We ran HISS on the interstitial O2 molecule in InGaZnO4 (amorphous, low density, 5.53 g/cm³) (cavity-adjacent position occupied in the 0 charge state by spin-triplet O2, with a 2.38 Å Zn–O bond and the second O uncoordinated by metal) (remark: a learned potential made the glass; not checked against measurements, and a related check on crystals missed; one site in one model) and found that its effective two-electron correlation energy (U_eff) is 0.47 eV.